1. Ga3 Mn1 Ni2(110) slab (space group #123), 7.7 Å film: PET-OMat-S (machine-learned potential) E_surf 1.17 J m⁻²
2. Hf5Ga2C3 (space group P-1): DFT-HSE06 electronic density of states near the Fermi level (within about 0.4 eV) 0.213 states/eV per atom
3. Sc8 Te1 (space group #189), neutral Sc monovacancy (V_Sc) (12-fold site), 27-atom cell, Sc-rich: DFT-r2SCAN E_form 1.94 eV
4. B4 Co4 La1(001) slab (space group #86), 3.8 Å film: DFT-PBEsol WF 4.52 eV
5. La2Ir3RhSi4 (space group C222): DFT-r2SCAN a-axis length 5.827 Å, cell parameter along the b axis 5.829 Å, lattice parameter c 10.40 Å
6. fergusonite gadolinium tantalate (space group #15), Re-on-Ta substitution (Re_Ta), 25% Re: TASK net magnetic moment of the simulation cell (spin only) 30 μB, highest spin moment of any atom 6.761 μB
7. B3 Ni7 (space group #186), neutral Ni monovacancy (V_Ni) (site 3 of 3), 40-atom cell, B-rich: PET-OMAD-S (machine-learned potential) E_form 1.19 eV
8. BaCa3Ge2 (space group Pmc21), (110) surface, 13.0 Å film: DFT-PBEsol CBM depth below vacuum 2.15 eV
9. Ba2 F6 Pb1(100) slab (space group #71), 8.6 Å film: DFT-r2SCAN E_surf 0.43 J m⁻²
10. Br1 Mg1 Sb1 Se2(100) slab (space group #12), 13.0 Å film: TASK CBM depth below vacuum 3.92 eV
11. Al1 In1 N4 Y2 (space group #6), neutral O at an interstitial site (O_i), 32-atom cell, from the pure elements: DFT (LDA) (remark: doubtful: it includes the strain energy of another functional's geometry) E_form -2.57 eV
12. Fe1 Ru5 Sc6 (space group #71), neutral Sc on the Ru site (Sc_Ru) (site 2 of 3), 24-atom cell: DFT-r2SCAN electronic density of states near the Fermi level (within about 0.4 eV) 0.596 states/eV per atom, degree of spin polarisation around EF -14.27 %, net magnetic moment of the simulation cell (spin only) 4.448 μB, highest spin moment of any atom 2.718 μB